DFT results

The recoil ejection of Si(OH) from the surface of amorphous SiO2 with 1.4 free OH groups per nm² (kick along the outward normal to the group Si(OH) as a whole, which has 3 Si-O bonds to the surface and whose Si lies 1.05 Å below the highest atom, 1.45 nm² cell at 0 K) was studied in r2SCAN molecular dynamics (remark: not checked against measurements; a learned potential made the glass), where its estimated outward kinetic energy of the ejected SiO2(OH) after a recoil of 20.29 eV equals 0.66 eV and its estimated outward kinetic energy of the ejected SiO2(OH) after a recoil of 21.41 eV equals 1.20 eV.